[HSE06 hybrid DFT] YZnAsO(112̄0) slab [R3̄m, no. 166], 5.9 Å thick layer: electron affinity = 2.8 eV